Simulation summary

formula  symmetry  system  theory  result
ordered Hg0.25Zn0.75S0.75Te0.25  R3m, no. 160  uniaxial strain ε = +1.6% along [1-100]  DFT (PBEsol)  ΔE vs. the undeformed cell 0.621 meV atom⁻¹; uniaxial stress σ (positive in tension) 0.914 GPa
AgFPbSe  P4/nmm, no. 129  (001) plane strained biaxially by -1%  r2SCAN meta-GGA  ΔE vs. the undeformed cell 1.118 meV atom⁻¹; average in-plane stress (σ_xx + σ_yy)/2 (tensile > 0) -0.899 GPa
ordered Ga0.5Al0.5As0.5Sb0.5  Pmc2_1, no. 26  (100) plane strained biaxially by +0.5%  DFT (PBEsol)  ΔE vs. the undeformed cell 0.512 meV atom⁻¹; average in-plane stress (σ_xx + σ_yy)/2 (tensile > 0) 0.637 GPa
Si  C2/m  +2% uniaxial strain along [100], other dimensions held  SCC-DFTB (tight binding)  ΔE vs. the undeformed cell 4.069 meV atom⁻¹; uniaxial stress σ (positive in tension) 3.050 GPa
Cs2GeCl5Br  I4mm  +1.6% uniaxial strain along [110]  PBEsol+D3  ΔE vs. the undeformed cell 0.447 meV atom⁻¹; uniaxial stress σ (positive in tension) 0.313 GPa
ordered AlP0.75As0.25  R3m, no. 160  (0001)-plane biaxial strain: -1.5%, cell clamped out of plane  r2SCAN meta-GGA  ΔE vs. the undeformed cell 6.684 meV atom⁻¹; average in-plane stress (σ_xx + σ_yy)/2 (tensile > 0) -3.481 GPa
CsH2NaPd  I4mm, no. 107  (001) plane strained biaxially by -0.75%  DFT-LDA  ΔE vs. the undeformed cell 0.316 meV atom⁻¹; average in-plane stress (σ_xx + σ_yy)/2 (tensile > 0) -0.340 GPa
ordered In0.25Al0.75Sb  I-42m, no. 121  (100)-plane biaxial strain: +2%, cell clamped out of plane  DFT (PBEsol)  ΔE vs. the undeformed cell 8.261 meV atom⁻¹; average in-plane stress (σ_xx + σ_yy)/2 (tensile > 0) 2.085 GPa
GaNiTa  F-43m, no. 216  (001) plane strained biaxially by -1%  MS-PBEl  ΔE vs. the undeformed cell 3.597 meV atom⁻¹; average in-plane stress (σ_xx + σ_yy)/2 (tensile > 0) -3.551 GPa
AgAlMo2Ru4  R-3m, no. 166  uniaxial strain ε = -3.6% along [0001]  PET-OMat-S (machine-learned potential)  ΔE vs. the undeformed cell 17.93 meV atom⁻¹; uniaxial stress σ (positive in tension) -11.33 GPa
ordered Mg0.75Cd0.25Te0.25S0.75  R3m, no. 160  ε = +1% along [11-20], all other strain components zero  r2SCAN meta-GGA  ΔE vs. the undeformed cell 0.657 meV atom⁻¹; uniaxial stress σ (positive in tension) 0.810 GPa
As4In2MgSn  I-42m, no. 121  (001) plane strained biaxially by +1%  DFT (PBEsol)  ΔE vs. the undeformed cell 1.128 meV atom⁻¹; average in-plane stress (σ_xx + σ_yy)/2 (tensile > 0) 0.638 GPa
chalcopyrite zinc germanium phosphide  -  (001) plane strained biaxially by -1%  AM05  ΔE vs. the undeformed cell 1.779 meV atom⁻¹; average in-plane stress (σ_xx + σ_yy)/2 (tensile > 0) -1.376 GPa
BSe (boron monoselenide)  R-3m, no. 166  (0001) plane strained biaxially by +1%  DFT-LDA  ΔE vs. the undeformed cell 2.580 meV atom⁻¹; average in-plane stress (σ_xx + σ_yy)/2 (tensile > 0) 2.743 GPa
CaCd2Te5Zn2  R3m, no. 160  uniaxial strain ε = +0.75% along [0001]  r2SCAN meta-GGA  ΔE vs. the undeformed cell 0.354 meV atom⁻¹; uniaxial stress σ (positive in tension) 0.446 GPa
ordered SrSe0.8Te0.2  Immm, no. 71  uniaxial strain ε = +2.4% along [001]  BEEF-vdW  ΔE vs. the undeformed cell 3.193 meV atom⁻¹; uniaxial stress σ (positive in tension) 1.310 GPa